First-principles data

Ga3SeS2 in C2/m, +1.6% biaxial strain in the (010) plane | HSE06@PBE | calculated bandgap energy: 2.00 eV
Zn$_2$GaIn$_3$O$_8$ in R-3m, rhombohedral | WC | calculated bandgap energy: 1.38 eV
HfZrO4 in P-4m2, at 5 GPa | HSE06@PBE | calculated bandgap energy: 6.26 eV
Cu3Ni in Pm-3m | SCAN | calculated bandgap energy: 0.00 eV; vs experiment: Cu0.75Ni0.25 (alloy, Fm-3m): band gap 0 eV (metallic, no gap)
Ga$_3$Al$_2$As$_2$Sb$_3$ in Imm2, orthorhombic | HSE06@PBE | calculated bandgap energy: 0.97 eV
P4S5 in P21/m, +3.6% shear strain between [100] and [010] | PBEsol+D3(BJ) | calculated bandgap energy: 2.16 eV
4H-SiC, (0001) plane strained biaxially by -3.6% | GW (G₀W₀@PBE) | calculated bandgap energy: 2.79 eV; vs experiment: unstrained SiC (4H, P63mc): band gap 3.23 eV (indirect)
LuScSi2O7 in C2 | HSE (remark: doubtful) | calculated bandgap energy: 5.09 eV
WPdGe in P-62m, hexagonal | PW91 | calculated bandgap energy: 0.00 eV
ordered Hf$_{0.25}$Ti$_{0.75}$O$_2$ in Cmmm, orthorhombic, lattice fixed to that of HfZr$_3$O$_8$ | r²SCAN | calculated bandgap energy: 1.44 eV
ordered Ta$_{0.5}$Nb$_{0.5}$P in Pmm2, orthorhombic, (010) plane strained biaxially by -1.5% | rSCAN | calculated bandgap energy: 0.00 eV
HfSnO$_4$ in P2/c, monoclinic, (010) plane strained biaxially by -2.4% | HSE06@PBE | calculated bandgap energy: 5.02 eV
CdGe$_2$SnO$_5$ in P3m1, trigonal | rVV10 | calculated bandgap energy: 0.00 eV
BeBi$_3$PS$_4$ in P-43m, cubic | HSE | calculated bandgap energy: 1.13 eV
trigonal GeSb$_4$Te$_7$, (0001) plane strained biaxially by -2% | rVV10 | calculated bandgap energy: 0.22 eV; vs experiment: GeSb4Te7 (amorphous): optical gap 0.5 eV (film, optical transmission)
In$_4$N$_3$Sb in P3m1, trigonal | optB88-vdW | calculated bandgap energy: 0.00 eV